DFT results

| compound | space group | functional | remark | mean electron mass [m_e] |
|---|---|---|---|---|
| Ga₂Li₂SeTe₃ | C2 | HSE06 | doubtful | 0.26 |
| Cd₃MgTe₂S₂ | Fmm2 | HSEsol | - | 0.16 |
| Be₄SO₃ | P4̄3m | PBEsol | - | 0.45 |
| Ca₂BaBr₆ | P3̄1m | LDA | - | 0.34 |
| AlGa₂In₂P₅ | R3m | AM05 | - | 0.10 |
| ordered Hg₀.₅Zn₀.₅S | Pna2₁ | r2SCAN+rVV10 | - | 0.12 |
| Ca2LaNbO6 | R3 | PBEsol | doubtful | 2.61 |
| GaAlIn₂As₂Sb₂ | Pm | r2SCAN | doubtful: the gap is so narrow that the bands may be inverted | 0.03 |
| Au₂SrBa₃O₄I₂ | Cm | r2SCAN | doubtful | 0.64 |
| Al₂Ga₃YN₆ | P4̄m2 | HLE16 | - | 0.34 |
| Al₅PAsSb₃ | Imm2 | PBEsol | - | 0.32 |
| Sn₂BaTe₃ | P3̄m1 | rev-vdW-DF2 | - | 0.18 |
| SnIrHfLi | F4̄3m | HLE17 | doubtful | 0.61 |
| NaScS2 | R3m | r2SCAN | - | 0.89 |
| AlMnSi | I4mm | HSE06 | - | 0.93 |
| CdCu₂SiSTe₃ | Cm | r2SCAN | doubtful | 0.24 |
| Ga5P3As2 | Imm2 | LDA | - | 0.07 |
| SnPbSi2O8 | P2/m | PBEsol | - | 0.23 |
| SnSiGe₃O₉ | C2 | HISS | doubtful | 1.58 |
| CdBe₂SSe₂ | Cmc2₁ | PBEsol | - | 0.25 |
| Al₂GaPAs₂ | I4̄m2 | r2SCAN | - | 0.34 |
| Al₃InSbAs₃ | P3m1 | PBEsol | - | 0.08 |
| Li₂B₂STe₂Se | C2 | r2SCAN | - | 0.42 |
| AuLaOS | Cmme | WC | - | 0.29 |
| In2Ga2AlSb5 | R3m | HSE06 | - | 0.03 |
| RbMgH2F | P4/mmm | PBEsol | - | 0.39 |
| Al₃InSc₂N₆ | P3̄m1 | GAM | - | 0.46 |
| CsRhSe2 | R-3m | PBEsol | - | 0.26 |
| Zn₃PbS₄ | I4̄2m | TASK | - | 0.36 |
| PbTl₂ICl₃ | Cm | PBEsol | - | 0.71 |
| ordered Sn₀.₂Si₀.₈C | I4̄m2 | optB88-vdW | - | 0.30 |
| MgHg₂BeTe₄ | I4̄ | r2SCAN | - | 0.12 |